Simulation summary

Task: estimate the LDA result for Ga2 Ge1 Te4 (R-3m, no. 166) (at 1.5 GPa).
Answer: calculated VBM–CBM gap 0.00 eV

Q: What does PBEsol give for Pb2TiSnO6 (Amm2) (+3.6% shear strain between [010] and [001]) (remark: doubtful: the cells may differ in a second way, such as a distortion that only some of them made, so their differences needn't come from the stated change)?
A: The conduction-band effective mass is 0.37 mₑ.